- single W adatom on the Mo(110) surface alloy with 25 at.% Pd in the outermost layer: transition-state theory on r2SCAN+rVV10 (remark: not checked against measurements; the added element's arrangement is assumed) single-path hopping rate in the most favorable direction at 25 °C 2.8e-10 s⁻¹, single-path hopping rate in the most favorable direction at 100 °C 6.8e-06 s⁻¹, single-path hopping rate in the most favorable direction at 250 °C 0.67 s⁻¹, single-path hopping rate in the most favorable direction at 400 °C 390 s⁻¹
- single Zr atom adsorbed on Cu(100): transition-state theory on PBEsol with r2SCAN+rVV10's prefactor (remark: the same calculation in r2SCAN+rVV10 missed its lab check on barriers) single-path hopping rate in the most favorable direction at 25 °C 17000 s⁻¹, single-path hopping rate in the most favorable direction at 100 °C 750000 s⁻¹, single-path hopping rate in the most favorable direction at 250 °C 5.8e+07 s⁻¹, single-path hopping rate in the most favorable direction at 400 °C 6.5e+08 s⁻¹
- single Fe atom adsorbed on Pt(100): transition-state theory on RPBE with r2SCAN+rVV10's prefactor (remark: the same calculation in r2SCAN+rVV10 missed its lab check on barriers) single-path hopping rate in the most favorable direction at 25 °C 1e-06 s⁻¹, single-path hopping rate in the most favorable direction at 100 °C 0.0057 s⁻¹, single-path hopping rate in the most favorable direction at 250 °C 110 s⁻¹, single-path hopping rate in the most favorable direction at 400 °C 25000 s⁻¹
- single Ga atom adsorbed on Al(111): transition-state theory on r2SCAN+rVV10 (remark: this method missed its lab check on barriers; only a scale, as the barrier is under 3 kT) single-path hopping rate in the most favorable direction at 25 °C 2.1e+11 s⁻¹, single-path hopping rate in the most favorable direction at 100 °C 3.2e+11 s⁻¹, single-path hopping rate in the most favorable direction at 250 °C 5.4e+11 s⁻¹, single-path hopping rate in the most favorable direction at 400 °C 7.2e+11 s⁻¹
- lone Na adatom on H/Si(111) with every first-layer Si atom bearing one H: transition-state theory on r2SCAN+rVV10 (remark: this method missed its lab check on barriers; may depend on the cell and k-mesh; only a scale, as the barrier is under 3 kT) single-path hopping rate in the most favorable direction at 400 °C 1.5e+11 s⁻¹
- a single Pb adatom on Ir(100): transition-state theory on RPBE with r2SCAN+rVV10's prefactor (remark: the same calculation in r2SCAN+rVV10 missed its lab check on barriers) single-path hopping rate in the most favorable direction at 25 °C 28000 s⁻¹, single-path hopping rate in the most favorable direction at 100 °C 980000 s⁻¹, single-path hopping rate in the most favorable direction at 250 °C 5.8e+07 s⁻¹, single-path hopping rate in the most favorable direction at 400 °C 5.5e+08 s⁻¹
- single Ru adatom on monolayer WSe2 under 1.5% of biaxial tension: transition-state theory on PBEsol with r2SCAN+rVV10's prefactor (remark: the same calculation in r2SCAN+rVV10 missed its lab check on barriers) single-path hopping rate in the most favorable direction at 25 °C 4.7e-09 s⁻¹, single-path hopping rate in the most favorable direction at 100 °C 0.00010 s⁻¹, single-path hopping rate in the most favorable direction at 250 °C 8.7 s⁻¹, single-path hopping rate in the most favorable direction at 400 °C 4800 s⁻¹